Calculated properties

the reaction Ru(C6H6)(chd)(g) + 12 NH3(g) → Ru(s) + 12 HCN(g) + 19 H2(g), chd: 1,3-cyclohexadiene by CCSD(T) with measured sublimation enthalpies → enthalpy change of the reaction at 298 K 19.44 eV
Mo ad-cluster of 6 atoms on Cu(100), lowest-energy isomer identified, without surface reaction by GGA-PBEsol (remark: the same calculation in r2SCAN+rVV10 missed its lab check; rests on an intact structure that is metastable against reacting with the surface) → E_(N−1) + E1 − EN (adsorbed clusters and isolated adatom) 3.25 eV
the reaction CH3OH* → CH2OH* + H* on Mo(110) precovered with 10.7 F per nm², 1.12 nm² cell by RPBE//rev-vdW-DF2 (remark: not checked against measurements; the layer rearranges into a lower form than its reference; the layer rearranges into a higher form than its reference, and a lower one may exist; the layer has a lower arrangement that the search missed) → energy change of the surface reaction, each species adsorbed on its own -0.21 eV
InGaZnO4 (amorphous), Zn atom (bonded to 3 O; to 4 O without the defect; 1.70 Å from the defect) at an O vacancy holding one H (charge -1; as H on metal; the missing O was bonded to 3 In and 1 Zn; nearest metals Zn at 1.5 Å, Zn at 1.7 Å, Zn at 1.8 Å, Zn at 2.4 Å and Zn at 3.2 Å) by LAK on r²SCAN geometries (remark: such values missed their lab check; a learned potential made the glass; metals trap two of the electrons, and in HSE06 such forms are almost never as stable as charge +1; includes a lasting rearrangement of the glass) → ⁶⁷Zn quadrupole coupling constant (C_Q) 16.6 MHz
zinc-blende Si0.5Ge0.5 (F-43m, cubic), Ag(Si), ordered phase of the alloy, minimum-energy defect configuration at each q by HSE06 hybrid DFT (remark: the spin is unsure; not checked against measurements) → (+1/0) charge transition level above the VBM at -1.5% hydrostatic volume change 0.197 eV, (+1/0) charge transition level above the VBM at +1.5% hydrostatic volume change 0.202 eV, CTL (+1/0) from the valence band edge at -1% strain, [110] uniaxial loading, most favourable orientation 0.185 eV, CTL (+1/0) from the valence band edge at +1% strain, [110] uniaxial loading, most favourable orientation 0.133 eV
amorphous SiO2 with 4.1 OH per nm², (2,4-dimethylpentadienyl)(ethylcyclopentadienyl)ruthenium adsorbed on a full inhibitor layer of butylphosphonic acid (bound by BuPO3H2 + OH* → PC4H10O3* + H2O; 3.4 per nm²), less one molecule per cell,, 1.45 nm² cell, gas at 10 Pa by transition-state theory on rev-vdW-DF2//r²SCAN+rVV10 (remark: not checked against measurements; one patch of a glass that a learned potential made; the slab has a lower form; with estimated vibrations) → log10 of the equilibrium fractional coverage by the intact molecule at 250 °C, ignoring reactions -7.4
reaction Al(N(CH3)2)(CH3)2* → Al(N(CH3)2)(CH3)* + CH3* on Al-terminated Al3Ta(110) by harmonic transition-state theory on optB88-vdW//rev-vdW-DF2 (remark: the same calculation in rev-vdW-DF2 missed its lab check on barriers; an earlier saddle may be higher; no saddle was found on the path) → log10 of the rate constant of the forward reaction in s⁻¹ at 200 °C 13.0, log10 of the rate constant of the forward reaction in s⁻¹ at 300 °C 13.1, log10 of the rate constant of the forward reaction in s⁻¹ at 400 °C 13.1, log10(k_rev/s⁻¹) at 300 °C, per site at unit coverages 12.2, log10 of the reaction probability per gas-surface collision at 300 °C 0.0
aqueous conversion of [Zr(C2O4)(H2O)6]²⁺ (dodecahedral, singlet, ligand bound by 2 carboxyl O) to [Zr(C2O4)(H2O)7]²⁺ (capped square antiprismatic, singlet, ligand bound by 2 carboxyl O), balanced by liquid water; ligand, in any protonation state: oxalate by LC-ωPBE-D3(BJ)/SMD//B3LYP-D4 with no outer waters (remark: not checked against measurements) → standard Gibbs free energy change at 25 °C 39.2 kJ/mol
amorphous In-Zn oxide (In:Zn = 1:3), O atom (bonded to 2 In and 1 Zn at 2.00 to 2.12 Å), defect-free, quenched sample 3 by r2SCAN meta-GGA (remark: such values missed their lab check; a learned potential made the glass) → ¹⁷O quadrupolar coupling constant C_Q 4.05 MHz, electric field gradient asymmetry parameter 0.81
tetragonal (P42/nmc) HfO2 with Te on 12.5% of the cation sites, stress-free, one quasi-random Hf28Te4O64 cell by HSE06 hybrid DFT (remark: not checked against measurements; the tetragonal cell is distorted, and is tetragonal only on average) → min(apc, bpc, cpc) 5.108 Å, bpc (apc ≤ bpc ≤ cpc) 5.166 Å, max(apc, bpc, cpc) 5.298 Å
the reaction AlFI* → AlF* + I* on Al/Rh-terminated RhAl(110) by harmonic transition-state theory on r²SCAN+rVV10//rev-vdW-DF2 (remark: the same calculation in rev-vdW-DF2 missed its lab check on barriers; a pose with a barely broken bond is lower; DFT didn't follow the whole path) → log10 of the rate constant of the forward reaction in s⁻¹ at 200 °C 12.3, log10 of the rate constant of the forward reaction in s⁻¹ at 300 °C 12.3, log10 of the rate constant of the forward reaction in s⁻¹ at 400 °C 12.3
H atom in an interstitial position near the boundary between monoclinic HfO2(001) and amorphous SiO2, 1.5 Å into the amorphous SiO2 from interface 1, bonded to 1 O at charge +1, bonded to 1 Hf + 1 Si at charge -1, Fermi level at the VBM of monoclinic HfO2, against H2 molecules by HISS (remark: one site in one model; not checked against measurements) → formation energy (q = +1) -4.11 eV, formation energy (q = -1) 5.21 eV
amorphous In-Ga-Zn oxide (In:Ga:Zn = 3:1:1), O atom (bonded to 2 In and 1 Ga; to 2 In and 2 Ga without the defect; 3.73 Å from the defect) at interstitial H (charge -1; as a hydroxyl; nearest metals Ga at 2.4 Å, Zn at 2.7 Å, Ga at 2.8 Å, Zn at 2.8 Å and Zn at 3.0 Å) by LAK on r²SCAN geometries (remark: such values missed their lab check; a learned potential made the glass; it may ionize in a larger cell; metals trap two of the electrons, and in HSE06 such forms are almost never as stable as charge +1; includes a lasting rearrangement of the glass) → ¹⁷O quadrupolar coupling constant C_Q 3.26 MHz
a-WO3 with 4.1 OH/nm² (W native oxide model), reaction O-H* + Ru(EtCp)2 → O-Ru(EtCp)* + EtCpH (Ru(EtCp)2 = bis(ethylcyclopentadienyl)ruthenium) at a full inhibitor layer of butylphosphonic acid (bound by BuPO3H2 + OH* → PC4H10O3* + H2O; 1.4 per nm²), supercell area 1.46 nm², p_gas = 10 Pa by transition-state theory on optB88-vdW//r²SCAN+rVV10 (remark: not checked against measurements; an upper limit; assumes that the by-product leaves freely; from a constrained structure, not a true saddle; its electronic state is in doubt; one patch of a glass that a learned potential made; the final products' energy is unknown; with estimated vibrations) → log10(r_net / s⁻¹) per site at 150 °C, competing reactions neglected -2.0, log10(r_net / s⁻¹) per site at 250 °C, competing reactions neglected -1.4, log10(r_net / s⁻¹) per site at 350 °C, competing reactions neglected -1.4
a-HfO2 on a-Al2O3, O atom (bonded to 3 Al at 1.73 to 1.89 Å; 1.8 Å from the defect's centre; 3.1 Å into the amorphous Al2O3 from the interface) at an O vacancy (charge +2; 1.9 Å into the amorphous Al2O3 from the interface) in a stack by HSE06 hybrid DFT (remark: one small model of the interface; includes a wider rearrangement of the stack) → q_O (IAO, ground state) -0.89 e
hexagonal Zr5Pb3Sn (P6_3/mcm, hexagonal), after r2SCAN structural relaxation by HSE06 + Boltzmann transport with a constant mean free path (remark: the same calculation in r2SCAN missed its lab check; so anisotropic that a polycrystal's value can lie far from the mean) → low-field ordinary Hall constant at 295 K for a field applied along the a direction (positive if hole-like) -0.815 ×10⁻¹⁰ m³/C, low-field ordinary Hall coefficient RH at 295 K for B ∥ c 5.66 ×10⁻¹⁰ m³/C, ordinary ⟨RH⟩ (295 K, B → 0, orientation average) 1.34 ×10⁻¹⁰ m³/C
Pd2Si (P-62m), antisite disorder, long-range order parameter 0.50, where 1 is ordered and 0 random by LDA on PBEsol geometries (remark: the lattice partly rebuilt itself on relaxing; a cell changed shape, which a film might not allow) → N(EF) 0.33 states/(eV atom), excess energy per atom over the defect-free crystal 0.212 eV/atom
F⁻ + SeOF2⁺ ion-pair channel of gas-phase SeOF3 under electron impact by PBE0-D3(BJ)//ωB97X-D3(BJ) (remark: not checked against measurements) → 0 K thermochemical threshold energy 9.46 eV
orthorhombic niobium pentabromide (NbBr5) (Pnma, orthorhombic) by rev-vdW-DF2 → top of the phonon spectrum, neglecting LO/TO splitting 296 cm-1, zero-point vibrational energy 0.022 eV/atom, vibrational contribution to the molar entropy at 298 K, per mole of formula units 272.5 J/(mol K)
pristine W(110), one impact of a neutral 25 eV Ar atom, incident along the normal, aimed at a point 0.1 Å from the middle of the widest gap between the top atoms, on a line that passes 1.57 Å from W at the top and 1.73 Å from W at the top, slab at 0 K, at the moment of the greatest force on the projectile by r2SCAN meta-GGA (remark: not checked against measurements; one trajectory, not a mean) → potential energy U, with U = 0 for the slab at rest and the projectile infinitely far away 15.31 eV
single Pt adatom on the Al(111) surface by r²SCAN+rVV10 (remark: this method missed its lab check on metal adatoms) → adatom adsorption energy, E_ads = E(slab+atom) − E(slab) − E(atom) -6.418 eV
gas-phase oxidative addition of CH3CH2I to Co(CO)2(NO) to form Co(C2H5)I(CO)2(NO) by transition-state theory with Eckart tunneling on r²SCAN-D4//ωB97X-D3(BJ) (remark: the same calculation in ωB97M-V missed its lab check on rates; spin-contaminated; may be far slower at low pressure; backside and radical paths weren't searched) → log₁₀ of the second-order rate constant (cm³ molecule⁻¹ s⁻¹) in the infinite-pressure limit at 100 °C -19.5, log₁₀ of the second-order rate constant (cm³ molecule⁻¹ s⁻¹) in the infinite-pressure limit at 200 °C -18.6, log₁₀ of the second-order rate constant (cm³ molecule⁻¹ s⁻¹) in the infinite-pressure limit at 300 °C -18.0, log₁₀ of the second-order rate constant (cm³ molecule⁻¹ s⁻¹) in the infinite-pressure limit at 400 °C -17.5
Si(100)-(2×1), with one H on each dimer atom versus amorphous SiO2 with 4.1 OH per nm², initial uptake of HfCl4 with no inhibitor, precursor at 10 Pa by transition-state theory on rev-vdW-DF2//r²SCAN+rVV10 (no better than guessing on published processes) (remark: this method missed its lab check on sticking probabilities; first steps on ideal surfaces, not a film's selectivity; one patch of a glass that a learned potential made; the limits are for a further step that takes 1 s or no time; the slab has a lower form; this approach missed its lab check on selectivity) → lower limit of the log10 uptake rate ratio (H-terminated Si/SiO2) at 150 °C -19.7, lower limit of the log10 uptake rate ratio (H-terminated Si/SiO2) at 250 °C -16.4, lower limit of the log10 uptake rate ratio (H-terminated Si/SiO2) at 350 °C -13.8, upper bound on log10 of the ratio of the uptake rate on H-terminated Si to that on SiO2 at 150 °C -13.4, upper bound on log10 of the ratio of the uptake rate on H-terminated Si to that on SiO2 at 250 °C -11.3, upper bound on log10 of the ratio of the uptake rate on H-terminated Si to that on SiO2 at 350 °C -9.5
the aqueous cleavage of the Si-N bond of Si(OH)3-NHSi(CH3)3 (a cluster model of SiCN) by acid hydrolysis with H3O⁺, 3 further explicit waters, etchant at 1 mol/L, associative path by ωB97M-V/SMD//B3LYP-D4 (remark: this method missed its lab check) → G_rel of the reactant complex (RC) at 25 °C, with the infinitely separated reactants set to zero 1.7 kJ/mol, ΔG(separated reactants → intermediate adduct) at 25 °C 11.5 kJ/mol, G(TS2) − ΣG(isolated reactants) for Si–N bond breaking with 2 H transfers at 25 °C 40.4 kJ/mol, relative free energy of the product complex (PC) at 25 °C, with the sum of the isolated reactants set to zero -58.0 kJ/mol
α-calcium fluoride, V(Ca), ground-state configuration in each charge state by HSE06 hybrid DFT (remark: not checked against measurements) → rate of change of the formation energy with equibiaxial tensile strain in (001), charge -2, Fermi level at the top of the valence band -144 meV/%, slope of defect formation energy vs. tensile strain, uniaxial stress along [110], charge -2, Fermi level at the valence band edge -37 meV/%
wurtzite GaN with Sc on 8.33% of the cation sites, stress-free, one quasi-random Ga44Sc4N48 cell by r2SCAN meta-GGA → a-axis length 3.212 Å, unit-cell dimension along the c axis 5.199 Å
SiCl3CH3(ads) on Si-terminated WSi2(112), tetragonal phase by rev-vdW-DF2 → C–H bond length in the adsorbate 1.10 Å, C–Si bond length in the adsorbate 1.85 Å, longest Si-Cl bond length in the adsorbate 2.06 Å
(Mg, Ti)-codoped w-AlN with Mg on 16.7% and Ti on 16.7% of cation sites, (0001)-oriented film at -3% biaxial strain, single Al32Mg8Ti8N48 special quasirandom structure by DFT-LDA (remark: not checked against measurements) → c-axis longitudinal acoustic velocity with piezoelectric stiffening 10.01 km/s
the gas-phase silylation MoO2Br2 + SiH4 → MoO2(SiH3)Br + HBr by transition-state theory with Eckart tunneling on CCSD(T)//ωB97X-D3(BJ) (remark: not checked against measurements; its basis overbinds saddles with such heavy atoms, so the barrier is probably too low) → log₁₀ of the second-order rate constant (cm³ molecule⁻¹ s⁻¹) in the infinite-pressure limit at 100 °C -35.5, log₁₀ of the second-order rate constant (cm³ molecule⁻¹ s⁻¹) in the infinite-pressure limit at 200 °C -30.6, log₁₀ of the second-order rate constant (cm³ molecule⁻¹ s⁻¹) in the infinite-pressure limit at 300 °C -27.4, log₁₀ of the second-order rate constant (cm³ molecule⁻¹ s⁻¹) in the infinite-pressure limit at 400 °C -25.1
bare MgO (100) substrate, Hf atom (bonded to 4 Cl, and to O of the surface) of intact adsorbed HfCl4, coverage = 0.71/nm2 by r²SCAN ΔSCF on r²SCAN+rVV10 geometries (remark: not checked against measurements; a bond of the surface opens; less sure for a transition metal in a compound) → initial-state component of the Hf 4f7/2 binding energy shift with respect to Hf coordinated by 4 Cl atoms in gaseous HfCl4 -1.46 eV
the reaction MoO2(NH)Cl* → MoO2NCl* + H* on Mo/N-terminated β-Mo2N(001) by optB88-vdW//rev-vdW-DF2 (remark: this method puts whole depositions too far uphill; the program warned about an electronic state) → energy change of the surface reaction, each species adsorbed on its own 0.36 eV
Si–N bond cleavage by F⁻ in the silicon nitride cluster model SiF3-NH2 in aqueous solution, extra explicit waters: 3, etchant: 1 M, mechanism: associative by ωB97M-V/SMD//B3LYP-D4 (remark: this method missed its lab check; the change with temperature is unreliable; rough, as its top isn't a saddle; ωB97M-V's Si-N barriers are far below those from measured etch rates) → maximum Gibbs energy rise from the reactants or any minimum to a later transition state at 80 °C 49.5 kJ/mol, log10 of the pseudo-first-order Eyring rate constant per bond in s⁻¹ at 80 °C and 1 mol/L etchant 5.5